Crystal & Space group & Theory & Remark & ΔH$_{mix}$ relative to RbTlIn$_{2}$I$_{4}$ (P2/m) and RbTlIn$_{2}$Cl$_{4}$ (P2/m) [meV/atom] \\
\hline
RbTlIn$_{2}$I$_{2}$Cl$_{2}$ & P2/m & HSE06 & doubtful: the cell and its end members may not have kept one structure & 50.21 \\